Calculated properties

We ran DFT (r2SCAN) on H at the Σ11 [11̄0] symmetric tilt grain boundary with (332) boundary plane in fcc Cu (interstitial, 0.83 solute atoms/nm²) and found that its shortest H-Cu distance is 1.72 Å, its Bader charge of the H solute is -0.29 e and its expansion normal to the boundary, relative to the clean one is 0.01 Å.